Calculated properties

At the optB86b-vdW on r2SCAN geometries level, dissolved Al in NbN (space group P-6m2) (rich limits set by the pure elements or spontaneous vacancies, ignoring other compounds) (remark: the same calculation in r2SCAN missed its lab check; this route is in doubt) shows an equilibrium activation energy of diffusion by N vacancies, from its most stable site (Nb-rich) of 8.18 eV and an equilibrium activation energy of diffusion by N vacancies, from its most stable site (N-rich) of 16.19 eV.